DFT results

1. amorphous form of InGaZnO<sub>4</sub>, O atom (neighbours Ga at 1.79 Å (which has 4 O), In at 2.02 Å (5 O)), quenched, defect-free, sample ID 8, 1 eV broadening applied, energy calibrant: measured ZnO peak: r2SCAN with half a core hole (remark: not checked against measurements; a learned potential made the glass) σ<sub>peak</sub> (O K-edge absorption, 1st of 2 peaks) 1.28 Mb, absolute height of the 2nd of 2 peaks in the oxygen K-edge absorption spectrum 0.54 Mb